We ran r2SCAN meta-GGA on In substituting for Cd in ThCd2 (space group P6/mmm) (4.17% In) and found that its length of lattice vector a is 5.079 angstrom, its unit cell dimension c is 3.412 angstrom, its mean dopant-site bond length (CN = 3) is 2.960 angstrom and its ΔV/V (per-atom volumes) is -0.079 %.
We ran r²SCAN+D3(BJ) on triclinic BiSb5Se6Te3 (space group P1) and found that its length of lattice vector a is 4.128 angstrom, its unit-cell parameter b is 10.16 angstrom and its unit cell dimension c is 10.94 angstrom.
When monoclinic ZnHg7Se3Te5 (space group Cm) is calculated with r2SCAN meta-GGA, the length of lattice vector a is 7.804 angstrom, the unit-cell parameter b is 4.506 angstrom and the unit cell dimension c is 29.56 angstrom.
When Zr at the Co position (Zr_Co) in tetragonal Sn2Co (space group I4/mcm) (1 out of 8) is calculated with r2SCAN meta-GGA, the length of lattice vector a is 6.447 angstrom, the unit cell dimension c is 5.472 angstrom, the mean dopant-site bond length (CN = 10) is 2.875 angstrom and the ΔV/V (per-atom volumes) is 5.215 %.
When Fe substituting for Si in akimotoite (MgSiO3) (space group R-3) (7.14% Fe) is calculated with r2SCAN meta-GGA (remark: doubtful: the run may have ended in a false, metastable or unconverged electronic or spin state), the length of lattice vector a is 4.751 angstrom, the unit cell dimension c is 13.57 angstrom, the mean dopant-site bond length (CN = 6) is 1.916 angstrom and the ΔV/V (per-atom volumes) is 0.923 %.
We ran r2SCAN meta-GGA on Sn at the Al position (Sn_Al) in hexagonal AlMgB4 (space group P6/mmm) (1 out of 4) and found that its length of lattice vector a is 3.062 angstrom, its unit cell dimension c is 6.830 angstrom, its mean dopant-site bond length (CN = 12) is 2.447 angstrom and its ΔV/V (per-atom volumes) is 4.142 %.
We ran r²SCAN+rVV10 on I at the Te position (I_Te) (next to 3 Ge and 3 Sb) in monoclinic GeSb2Se2Te2 (space group Cm) (1 out of 12) and found that its length of lattice vector a is 7.172 angstrom, its unit-cell parameter b is 4.161 angstrom, its unit cell dimension c is 27.13 angstrom, its mean dopant-site bond length (CN = 6) is 3.274 angstrom and its ΔV/V (per-atom volumes) is 1.115 %.
We ran r2SCAN meta-GGA on Ga at the Zn position (Ga_Zn) in triclinic In3ZnAsTe4 (space group P1) (1 out of 4) and found that its length of lattice vector a is 6.217 angstrom, its unit-cell parameter b is 7.584 angstrom, its unit cell dimension c is 7.610 angstrom, its mean dopant-site bond length (CN = 4) is 2.636 angstrom and its ΔV/V (per-atom volumes) is 0.811 %.
When monoclinic NiPt2Y3 (space group P21/m) is calculated with r2SCAN meta-GGA, the length of lattice vector a is 5.531 angstrom, the unit-cell parameter b is 4.380 angstrom and the unit cell dimension c is 10.74 angstrom.
When Cl substituting for S in HgZn3S4 (space group P-43m) (12.5% Cl) is calculated with r2SCAN meta-GGA, the length of lattice vector a is 5.592 angstrom, the mean dopant-site bond length (CN = 4) is 2.604 angstrom and the ΔV/V (per-atom volumes) is 3.910 %.
When Ti at the Si position (Ti_Si) in tetragonal Ta2Si (space group I4/mcm) (1 out of 8) is calculated with r2SCAN meta-GGA, the length of lattice vector a is 6.204 angstrom, the unit cell dimension c is 5.083 angstrom, the mean dopant-site bond length (CN = 10) is 2.652 angstrom and the ΔV/V (per-atom volumes) is 1.829 %.
When Zr at the Hf position (Zr_Hf) in hexagonal InHf2N (space group P63/mmc) (1 out of 16) is calculated with r2SCAN meta-GGA, the length of lattice vector a is 3.234 angstrom, the unit cell dimension c is 14.82 angstrom, the mean dopant-site bond length (CN = 3) is 2.291 angstrom and the ΔV/V (per-atom volumes) is 0.278 %.
We ran DFT (PBEsol) on Mo at the Si position (Mo_Si) in trigonal Fe2Si (space group P-3m1) (1 out of 12) and found that its length of lattice vector a is 3.901 angstrom, its unit cell dimension c is 4.805 angstrom, its mean dopant-site bond length (CN = 8) is 2.439 angstrom and its ΔV/V (per-atom volumes) is 1.559 %.
We ran r2SCAN meta-GGA on monoclinic In2ScYN4 (space group C2/m) and found that its length of lattice vector a is 21.50 angstrom, its unit-cell parameter b is 3.327 angstrom, its unit cell dimension c is 5.768 angstrom and its conventional-cell β is 95.15 deg.
We ran r2SCAN meta-GGA on Cr at the Hf position (Cr_Hf) in AlB2-type HfB2 (dopant: Cr, 12.5%) and found that its length of lattice vector a is 3.111 angstrom, its unit cell dimension c is 3.437 angstrom, its mean dopant-site bond length (CN = 12) is 2.454 angstrom and its ΔV/V (per-atom volumes) is -2.593 %.
We ran r2SCAN meta-GGA on Ir substituting for Si in reidite (ZrSiO4) (space group I41/a) (12.5% Ir) and found that its length of lattice vector a is 4.789 angstrom, its unit cell dimension c is 10.52 angstrom, its mean dopant-site bond length (CN = 4) is 1.935 angstrom and its ΔV/V (per-atom volumes) is 1.871 %.
When stannite CdCu2GeS4 is calculated with r2SCAN meta-GGA, the length of lattice vector a is 5.501 angstrom and the unit cell dimension c is 10.46 angstrom.
We ran HSE06 hybrid DFT on As at the Sb position (As_Sb) in rhombohedral Ag3SbSe3 (space group R-3) (1 out of 4) and found that its length of lattice vector a is 7.511 angstrom, its unit cell dimension c is 21.11 angstrom, its mean dopant-site bond length (CN = 6) is 2.838 angstrom and its ΔV/V (per-atom volumes) is -0.012 %.
When trigonal Pt2Ta2ZrSe10 (space group P-3m1) is calculated with r²SCAN+D3(BJ), the length of lattice vector a is 3.636 angstrom and the unit cell dimension c is 29.75 angstrom.
We ran r2SCAN meta-GGA on Sc4SbTe3 (space group Pmm2) and found that its length of lattice vector a is 4.192 angstrom, its unit-cell parameter b is 6.801 angstrom, its unit cell dimension c is 7.260 angstrom, its mass density is 5.491 g/cm3, its mean nearest-neighbour distance is 2.937 angstrom and its avg. distance from Sb to its 6 NNs is 2.920 angstrom.
When Fe at the Co position (Fe_Co) in tetragonal Pt2CoV (space group P4/mmm) (1 out of 8) is calculated with DFT (PBEsol) (remark: doubtful), the length of lattice vector a is 3.755 angstrom, the unit cell dimension c is 3.728 angstrom, the mean dopant-site bond length (CN = 12) is 2.642 angstrom and the ΔV/V (per-atom volumes) is -0.025 %.
When Cl substituting for S (next to 2 Hg and 2 Zn) in HgZn5S3Se3 (space group Pm) (1 in 6) is calculated with r2SCAN meta-GGA, the length of lattice vector a is 6.976 angstrom, the unit-cell parameter b is 3.962 angstrom, the unit cell dimension c is 9.810 angstrom, the mean dopant-site bond length (CN = 4) is 2.640 angstrom and the ΔV/V (per-atom volumes) is 2.266 %.
When S substituting for O in RaB2SnO6 (space group R-3) (1 in 18) is calculated with HSE06 hybrid DFT, the length of lattice vector a is 5.118 angstrom, the unit cell dimension c is 18.42 angstrom, the average distance from the dopant atom to the nearest neighboring atom is 1.854 angstrom and the ΔV/V (per-atom volumes) is 4.221 %.
We ran r2SCAN meta-GGA on Ru2PtCuAl2 (space group Cmmm) and found that its length of lattice vector a is 4.187 angstrom, its unit-cell parameter b is 12.65 angstrom, its unit cell dimension c is 3.006 angstrom, its mass density is 10.74 g/cm3, its mean nearest-neighbour distance is 2.570 angstrom and its shortest nearest-neighbor distance is 2.566 angstrom.